Computed values

compound	case	functional	remark	result
PtSi(011) (axes b < a < c), Si-terminated, with an atomic Pt adlayer	A = 1.58 nm²	rev-vdW-DF2	-	work function of the adsorbate-covered surface at 0.6 per nm² 5.04 eV; layer-averaged Bader charge of the adsorbates at a surface density of 0.6 nm⁻² -0.84 e
β-Si3N4(0001) surface with 6.0 NH2/nm² and 6.0 NH/nm²	reaction N-H* + CoCp2 → N-Co(C5H5)* + CpH (first ligand exchange), surface supercell of 1.50 nm²	rev-vdW-DF2//r²SCAN+rVV10	not checked against measurements	ΔE_ads before reaction (negative if bound) -0.46 eV; E_rxn with the gaseous product still adsorbed, relative to the separated reactants 1.18 eV
bare Ru(0001) surface	Si atom (in Cl2Si; bonded to 2 Cl, and to 3 Ru of the surface) of reacted Si2Cl6 (split into ClSi (on Ru), 3 × Cl (on Ru) and Cl2Si (on Ru)), adsorbate coverage of 0.99 per nm²	r²SCAN ΔSCF on r²SCAN+rVV10 geometries	not checked against measurements; other products may be lower	Si 2p3/2 binding energy shift with respect to Si bound to 3 Cl and another Si in gaseous Si2Cl6 (adsorbate-free surface's work function added) -3.54 eV; Si 2p3/2 BE shift due to initial-state effects (reference: Si attached to 3 Cl and one other Si in an isolated Si2Cl6 molecule, after addition of the work function of the surface without adsorbate) -0.76 eV; final-state contribution ΔE_final to the Si 2p3/2 BE shift from Si bonded to 3 Cl and Si in gaseous Si2Cl6 (vacuum-referenced by adding the adsorbate-free surface's work function) -2.78 eV
splitting of chemisorbed CHNH2 into adsorbed CHNH and a hydrogen adatom on Si-terminated TaSi2(10-12)	-	RPBE//rev-vdW-DF2	the surface itself rearranges	forward barrier Ea,fwd, referenced to the adsorbed reactant 1.03 eV
gas-phase DEA process e⁻ + B(SH) → B + SH⁻	-	ωB97M-V//ωB97X-D3(BJ)	not checked against measurements	thermochemical reaction threshold ΔE(0 K) 1.91 eV
antipolar Pbca-HfO2 with 12.5% of the host cations replaced by lanthanum and 6.25% by tungsten	stress-free, Hf26La4W2O64 SQS supercell, one configuration	DFT-PBEsol	not checked against measurements	energy above the polar orthorhombic phase (Pca2_1) 0.4 meV per formula unit
intermediate of the gas-phase ligand exchange Ni(CH2CHCH2)Cp + AlCl3 → NiCpCl + Al(CH2CHCH2)Cl2	singlet, with both the reactant and the product bonds	ωB97X-D3(BJ)	spin-contaminated	aluminum–carbon distance for the bond that the reaction forms 1.98 Å; Mayer bond index of the Al-C bond that the reaction creates 0.92
pristine W(110)	reaction [C5H7O2]* + Hf(MeCp)2Me(OMe) → Me* + [C5H7O2]Hf(MeCp)2(OMe)* (Hf(MeCp)2Me(OMe) = methoxo(methyl)bis(methylcyclopentadienyl)hafnium) at a full inhibitor layer of acetylacetone (enol) (bound by Hacac → C5H7O2* + ½ H2; 2.7 per nm²), surface cell area 1.48 nm², p = 10 Pa	transition-state theory on rev-vdW-DF2//r²SCAN+rVV10	not checked against measurements; an unconfirmed saddle; with estimated vibrations	log10(k/s⁻¹) from the adsorbed state at 250 °C -16.4
N_O near the a-SiO2/a-InGaZnO4 interface (model 2)	distance from interface 1 into the amorphous InGaZnO4: 3.5 Å	TASK	one site in one model; a metastable level in HSE06; the same calculation in HSE06 missed its lab check	+1/0 trap level above the valence band edge of amorphous InGaZnO4 0.21 eV; 0/-1 trap level above the valence band edge of amorphous InGaZnO4 0.08 eV
bare W(110) against SiOCH (modelled by methylated amorphous SiO2 with 2.8 Si-CH3 and 1.4 OH per nm²)	initial uptake of pentakis(dimethylamido)tantalum after the inhibitor acetylacetone (enol) (100 Pa; a layer with a one-molecule gap in each cell wherever it stays), partial pressure of the precursor: 10 Pa	transition-state theory on r²SCAN+rVV10 (no better than guessing on published processes)	this method missed its lab check on sticking probabilities; first steps on ideal surfaces, not a film's selectivity; one patch of a glass that a learned potential made; the limits are for a further step that takes 1 s or no time; the slab may have a lower form; this approach missed its lab check on selectivity; uptake on W(110) is rough	lower limit of log_10[R_uptake(W(110))/R_uptake(SiOCH)] at 350 °C -14.4; upper limit of the log10 uptake-rate ratio W(110)/SiOCH at 350 °C -12.4
a free-standing (101) film of 6 cation layers cut from tetragonal (P42/nmc) HfO2	indexed on a 3.6 × 3.6 × 5.2 Å cell, bare, doped with 2 Y for Hf and 1 O vacancy per 45 Å² cell, dopants in the outermost cation layer	one-shot HSE06 on r²SCAN+rVV10 orbitals and geometries	the same calculation in r2SCAN+rVV10 missed its lab check; the doped film is only metastable; the doped film is only metastable with the dopants in the middle	ΔE_seg of Y from the middle of the slab (favorable if < 0) -0.666 eV per Y
AlN(0001), with OH on three in four of the top Al atoms and H2O on the rest	-	r²SCAN+rVV10	the slab has an unscreened polarization field; this level lies at the slab's back; the surface is metastable, as it has a lower form; a thin slab's edges, which may be those of its other face	CBM vs. vacuum -3.39 eV
fcc Rh	V_Rh–Sn_Rh complex, in the most stable geometry along its diffusion pathway	DFT (r2SCAN)	the same calculation in PBEsol missed its lab check	P_min, lowest principal value of the elastic dipole tensor Pij (P > 0 for expansion) -1.0 eV; intermediate eigenvalue of the elastic dipole tensor (positive for lattice expansion) 1.4 eV; P1 (elastic dipole principal values ordered P1 ≥ P2 ≥ P3, positive for dilatation of the crystal) 2.1 eV
the reaction CHCHC(CHC)CHC* + O* → CCHC(CHC)CHC* + OH* on Ni(111)	-	optB88-vdW//rev-vdW-DF2	not checked against measurements	reaction energy for separately adsorbed reactants and products 0.20 eV
splitting of chemisorbed CH2NH2 into adsorbed CHNH2 and a hydrogen adatom on Si-terminated NiSi2(111)	-	harmonic transition-state theory on r²SCAN+rVV10//rev-vdW-DF2	the same calculation in rev-vdW-DF2 missed its lab check on barriers	200 °C forward rate constant, log10(k/s⁻¹) -0.6; 300 °C forward rate constant, log10(k/s⁻¹) 1.7; 400 °C forward rate constant, log10(k/s⁻¹) 3.4; log10 of the reverse rate constant in s⁻¹ at 300 °C, per site at unit coverages 6.1
amorphous HfO2 with 6.7 OH per nm²	reaction C6H6N* + H* → aniline at a full inhibitor layer of aniline (bound by aniline + OH* → C6H6N* + H2O; 4.2 per nm²), 1.19 nm² cell	HSE06-D3(BJ)//r²SCAN+rVV10	r2SCAN+rVV10 missed its lab check on layers' densities and losses; one patch of a glass that a learned potential made	reaction energy ΔE, products in the adsorbed state -0.35 eV
Ca-Ti co-doped h-BN-like AlN (16.7% Ca, 16.7% Ti of cation sites), constrained to be planar	stress-free, Al32Ca8Ti8N48 SQS supercell, one configuration	r²SCAN+rVV10	not checked against measurements	energy referenced to the wurtzite polymorph 167.5 meV per formula unit
clean (111) surface of bixbyite In2O3	ligand transfer O* + SOCl2 → O-SOCl* + Cl*, which hands Cl to a top In atom (originally bonded to 5 O), cell area 1.78 nm²	RPBE//r²SCAN+rVV10	not checked against measurements	adsorption energy of the reactant in the initial state, negative when bound -0.07 eV
amorphous In-Ga-Zn oxide (In:Ga:Zn = 2:1:2)	O atom (of those within 4 Å) whose 1s level changes most at an O vacancy holding two H (charge 0)	DFT (r2SCAN)	such values missed their lab check; a learned potential made the glass; some sites include a lasting rearrangement of the glass	unsigned ¹⁷O QCC (C_Q), avg. of 4 sites 3.13 MHz; smallest absolute ¹⁷O NQCC (C_Q) of 4 oxygen sites 2.49 MHz; maximum magnitude of the ¹⁷O quadrupolar coupling constant C_Q over 4 sites 3.69 MHz; ¹⁷O C_Q magnitude std. dev. (1σ, 4 sites) 0.53 MHz
substitutional fluorine impurity (F_O) in amorphous InGaZnO4 prepared by melt quenching at 270 K/ps	charge -1, as a fluoride ion, with two electrons trapped near it, with F bonded to Ga at 1.90 Å, In at 2.32 Å, In at 2.45 Å	DFT (r2SCAN)	a learned potential made the glass; in a larger cell the conduction band may take its electrons	maximum harmonic wavenumber ν̃_max of the defect atoms, host held fixed 406 cm⁻¹; QTAIM charge of that F atom -0.80 e
amorphous WO3 with 4.1 OH per nm² (a model of tungsten's native oxide)	reaction O-H* + HfI4 → O-HfI3* + HI, 1.46 nm² cell, gas at 10 Pa	transition-state theory on rev-vdW-DF2//r²SCAN+rVV10	not checked against measurements; one patch of a glass that a learned potential made	Arrhenius-form activation energy for release of the gaseous product from the surface at 250 °C 0.24 eV; log10 of the first-order rate constant for desorption of the gaseous product in s⁻¹ at 250 °C 12.2
CO adsorbed on Si(111), with one Cl on each top Si atom	coverage 0.87 per nm², intact	ωB97M-V//r²SCAN+rVV10	not checked against measurements	adsorbate binding energy Eb (more negative = stronger binding) -0.09 eV
wurtzite AlN(0001) capacitor with short-circuited W(111) electrodes	8 cation planes thick, bcc W strained to fit the film, abrupt single-domain model, at the interface that the polarization points toward	r²SCAN+rVV10	not checked against measurements	N_contacts/A for N(film)–W(electrode) 2.7 per nm²; min. contact length (film N to electrode W) 2.56 Å; mean interfacial bond length between film N and electrode W 2.66 Å; N_contacts/A for Al(film)–W(electrode) 26.7 per nm²; min. contact length (film Al to electrode W) 2.61 Å; mean interfacial bond length between film Al and electrode W 2.97 Å
a-InGaO (In:Ga = 2:1)	In atom (with a share of the trapped electrons; neighbours O at 2.09, 2.25, 2.35, 2.40, 2.42 and 2.46 Å; nearest metal In at 2.90 Å; 6.41 Å from the defect) at interstitial H (charge -1; as a hydroxyl; nearest metals Ga at 2.3 Å, In at 2.6 Å, Ga at 2.7 Å, In at 3.0 Å and Ga at 3.5 Å)	HSE06 on r²SCAN geometries	such values missed their lab check, which had only other elements; a learned potential made the glass; it may ionize in a larger cell; metals trap two of the electrons, and in HSE06 such forms are almost never as stable as charge +1; includes a lasting rearrangement of the glass	C_Q (e²qQ/h) of ¹¹⁵In -294 MHz; η (EFG) 0.58
rhombohedral LaAlO3	Mg_Al, lowest formation energy configuration for each q	DD-r²SCAN	rough, as the host's stress is far from linear; the supercell may bias an open shell's anisotropy; not checked against measurements	minimum principal component of the elastic dipole tensor, charge state +1, Fermi level at the valence band maximum (positive for expansion) 3.2 eV; elastic dipole P_mid (intermediate eigenvalue, positive for outward expansion of the crystal), charge +1, EF = VBM 12.0 eV; highest elastic dipole principal value for the defect with charge +1, Fermi level at the top of the valence band (expansion positive) 18.1 eV
2,2,6,6-tetramethyl-3,5-heptanedione (enol) adsorbed on bare Mo(110)	intact molecule, surface coverage 0.65 nm^-2	rev-vdW-DF2	-	shortest C-Mo bond length between adsorbate and surface 2.19 Å
bare silicon (001) wafer surface, 2×1 reconstructed	reaction H2O(g) → OH* + H* (dissociative adsorption) at the two atoms of one dimer (bare Ge and bare Ge), surface supercell of 2.36 nm²	HSE06-D3(BJ)//r²SCAN+rVV10	not checked against measurements	reaction energy relative to the separated reactants -1.16 eV
the reaction Mo(N(CH3)2)2(NH)* → Mo(HN(CH3)2)(N(CH3)2)N* on Mo/N-terminated β-Mo2N(001)	-	harmonic transition-state theory on optB88-vdW//rev-vdW-DF2	the same calculation in rev-vdW-DF2 missed its lab check on barriers	200 °C forward rate constant, log10(k/s⁻¹) -0.5; 300 °C forward rate constant, log10(k/s⁻¹) 2.2; 400 °C forward rate constant, log10(k/s⁻¹) 4.1; log10 kb(300 °C) in s⁻¹, backward reaction 5.2
amorphous In-Zn oxide (In:Zn = 2:1)	O atom (bonded to 3 In and 1 Zn; 2.50 Å from the defect) at interstitial H (charge -1; as H on metal; nearest metals In at 1.8 Å, In at 1.9 Å, Zn at 2.9 Å, In at 3.0 Å and Zn at 3.4 Å)	HSE06 on r²SCAN geometries	such values missed their lab check; a learned potential made the glass; usually not the lowest form at this charge; the sign means little, as η is near 1	¹⁷O NMR quadrupolar coupling parameter C_Q -3.10 MHz
cleavage of the Ge-H bond in GeH(GeH3)(OH)-H (Ge cluster model) by aqueous HF2⁻	3 additional explicit water molecules, 1 M etchant, direct pathway without adduct formation	PBE0-D3(BJ)/SMD//B3LYP-D4	this method missed its lab check; ωB97M-V's barriers for Ge and SiGe are far above those from measured etch rates	Δ‡G at 25 °C (greatest increase from the reactants or any preceding local minimum) 115.6 kJ mol⁻¹; lg(k/s⁻¹) per bond from Eyring theory at 25 °C and c(etchant) = 1 mol/L -7.5
CNH* dissociation to CN* + H* at the (111) surface of copper	-	harmonic transition-state theory on rev-vdW-DF2	this method missed its lab check on barriers	200 °C forward rate constant, log10(k/s⁻¹) 3.9; 300 °C forward rate constant, log10(k/s⁻¹) 5.5; 400 °C forward rate constant, log10(k/s⁻¹) 6.6; log10 of the reverse rate constant in s⁻¹ at 300 °C, per site at unit coverages 3.3
TiF2 on the Si-terminated C49-TiSi2(021) surface (a < c < b)	-	r²SCAN+rVV10//rev-vdW-DF2	the same calculation in rev-vdW-DF2 missed its lab check; the surface itself rearranges	formation energy, ΔE_form, using solid Ti, HF gas and H2 gas as references -4.33 eV